Simulation summary

Compound	Case	Functional	Remark	Result
regular Si atom (as a self-trapping site) near the interface of amorphous SiO2 on amorphous InGaZnO4 (model 2)	5.5 Å into the amorphous SiO2 from interface 1, at a site bonded to 4 O, Fermi level at the VBM of amorphous InGaZnO4	r²SCAN	one site in one model; not checked against measurements	ΔEf for charge 0 relative to the neutral site as built 0.00 eV
a regular Ge-Si bond near the interface of SiO2 on Ge(001)	0.2 Å into the amorphous SiO2 from interface 2, at a site bonded to 2 Ge + 1 O + 1 Si, Fermi level at the VBM of Ge	HISS	one site in one model; includes a wider rearrangement of the stack; the defect moves or rebonds away from this site; not checked against measurements	ΔEf for charge +1 relative to the neutral site as built 0.11 eV